{"formula": "BaAl2S4", "sg": "#97", "xc": "r²SCAN+D4", "remark": "doubtful", "direction-averaged hole mass mh (harmonic mean) [m₀]": 1.797}
{"formula": "alpha-CuI2O6", "xc": "BLYP", "maximum spin magnetic moment on a single atom [μB]": 0.576}
{"formula": "RbAlS2", "sg": "Ama2", "xc": "r2SCAN meta-GGA", "electron band mass [m₀]": 0.39}
{"formula": "SnSi2", "sg": "#10", "xc": "HSE06 hybrid DFT", "theoretical widest DOS gap near the Fermi level EF [eV]": 0.484, "theoretical HOMO-LUMO energy gap ΔEHL [eV]": 0.484}
{"formula": "Na2LiTlCl6", "sg": "#146", "case": "silver substituting for sodium (site 1 of 2), site fraction 1/6", "xc": "HISS", "theoretical widest DOS gap near the Fermi level EF [eV]": 3.682, "theoretical HOMO-LUMO energy gap ΔEHL [eV]": 3.682}
{"formula": "La4Cu3S4O4", "sg": "#42", "case": "neutral vacant oxygen site (site 2 of 2), relative to the pure elements, supercell of 30 atoms", "xc": "r²SCAN+rVV10", "formation enthalpy [eV]": 3.5}
{"formula": "(100) W2Mo8Cr surface", "sg": "#12", "case": "22.9 Å thick film", "xc": "DFT-LDA", "remark": "doubtful: it includes the strain energy of another functional's geometry", "surface formation energy [J/m²]": 4.0}
{"formula": "B-Nb2O5", "sg": "#15", "case": "zinc substituting for niobium, site fraction 1/8", "xc": "HSE06 hybrid DFT", "theoretical HOMO-LUMO energy gap ΔEHL [eV]": 2.212, "total spin magnetic moment of the cell [μB]": 3, "maximum spin magnetic moment on a single atom [μB]": 1.298}
{"formula": "Hg2ZnSTe2", "sg": "I-4m2", "case": "(100) surface, 6.5 Å film", "xc": "HSE06 hybrid DFT", "remark": "doubtful: it includes the strain energy of another functional's geometry", "surface formation energy [J/m²]": 0.2}
{"formula": "(11-20) Lu2O2Se surface", "sg": "#164", "case": "5.6 Å thick film", "xc": "r2SCAN meta-GGA", "surface formation energy [J/m²]": 1.3}
{"formula": "(001) ordered Si0.5Sn0.5 surface", "sg": "#199", "case": "10.7 Å film with H-terminated surfaces", "xc": "MGGAC", "ionization potential [eV]": 4.4}
{"formula": "Eu2OI2", "sg": "#72", "case": "chlorine substituting for oxygen, site fraction 1/6", "xc": "r2SCAN meta-GGA", "remark": "doubtful", "total spin magnetic moment of the cell [μB]": 84.7, "maximum spin magnetic moment on a single atom [μB]": 6.611}
{"formula": "Ta3GeN", "sg": "#63", "case": "neutral vacant tantalum site (17-fold site), relative to the pure elements, supercell of 30 atoms", "xc": "r²SCAN+SOC", "remark": "doubtful: it includes the strain energy of another functional's geometry", "formation enthalpy [eV]": 1.7}
{"formula": "(10-11) Ni2H surface", "sg": "#164", "case": "9.6 Å thick film", "xc": "r2SCAN meta-GGA", "work function Φ [eV]": 4.8}
{"formula": "InAl2", "sg": "P-3m1", "case": "(11-20) surface, 7.5 Å film", "xc": "r2SCAN meta-GGA", "⟨dNN⟩ [Å]": 2.807, "distance between the top and bottom atomic planes of the slab [Å]": 6.713, "shortest nearest-neighbor distance [Å]": 2.666}
{"formula": "(11-20) YAgS2 surface", "sg": "#156", "case": "8.0 Å thick film", "xc": "r2SCAN meta-GGA", "surface formation energy [J/m²]": 0.6}
{"formula": "(0001) Pt3Te8 surface", "sg": "#148", "case": "10.8 Å thick film", "xc": "HISS", "theoretical band gap Eg [eV]": 0.0}
{"formula": "V2Te3", "sg": "#167", "case": "neutral vanadium self-interstitial, in the tellurium-rich limit, using a cell of 30 atoms", "xc": "SCAN+rVV10", "remark": "doubtful: it includes the strain energy of another functional's geometry", "formation enthalpy [eV]": -0.2}
{"formula": "TaW", "sg": "Fd-3m", "case": "(311) surface, 3.9 Å film", "xc": "DFT (PBEsol)", "surface formation energy [J/m²]": 3.5}
{"formula": "HfPt4S4Se6", "sg": "Cm", "xc": "EV93", "direction-averaged hole mass mh (harmonic mean) [m₀]": 0.857}
{"formula": "Zr4CN2O", "sg": "#65", "xc": "HSE06 hybrid DFT", "formation energy per atom [eV/atom]": -1.9}
{"formula": "WMo3N2", "sg": "P-4m2", "case": "neutral N interstitial, 24-atom cell", "xc": "r2SCAN meta-GGA", "displacement d_max of the most displaced host atom [Å]": 0.192}
{"formula": "La2Ru3RhGe4", "sg": "#115", "case": "neutral lanthanum antisite on the ruthenium site (site 1 of 3), periodic cell with 30 atoms", "xc": "r²SCAN+SOC", "density of states within about 0.4 eV of the Fermi energy [states/eV per atom]": 0.500}
{"formula": "InGa3Se4", "sg": "P2/m", "case": "sheet, 2 layers", "xc": "r²SCAN+D3(BJ)", "cleaving energy [J/m²]": 0.3}
{"formula": "Sn2Sb2Te5", "sg": "#164", "case": "neutral vacant tellurium site (next to 3 Sb), relative to the pure elements, supercell of 36 atoms", "xc": "r²SCAN+rVV10", "formation enthalpy [eV]": 1.9}
{"formula": "ordered Zr5Mo0.5W0.5", "sg": "#2", "xc": "PET-OMat-S (machine-learned potential)", "formation energy per atom [eV/atom]": 0.0}
{"formula": "Sc2Zn2Sn", "case": "(100)-cut slab, ~10 Å thick, indexed on the ordered crystal's axes, outermost Sc replaced by Y", "xc": "DFT (PBEsol)", "work function Φ [eV]": 3.3}
{"formula": "Sc4AuSeS2", "sg": "#10", "case": "neutral vacant scandium site (next to 1 Au, 3 S and 2 Se), periodic cell with 32 atoms", "xc": "mBEEF", "density of states within about 0.4 eV of the Fermi energy [states/eV per atom]": 0.529}
{"formula": "YTiIr2Al", "sg": "#119", "case": "neutral vacant yttrium site, periodic cell with 25 atoms", "xc": "rVV10+SOC", "density of states within about 0.4 eV of the Fermi energy [states/eV per atom]": 0.671}
{"formula": "(100) IrCo2Pt surface", "sg": "#129", "case": "5.6 Å thick film", "xc": "HSE06 hybrid DFT", "remark": "doubtful", "work function Φ [eV]": 4.9}
{"formula": "(11-20) Zr4GeC2S surface", "sg": "#187", "case": "8.4 Å thick film", "xc": "DFT (PBEsol)", "theoretical band gap Eg [eV]": 0.0}
{"formula": "orthorhombic LaTaO4", "case": "indium substituting for tantalum, site fraction 1/4", "xc": "r2SCAN meta-GGA", "ΔE_sub [eV]": 9.3}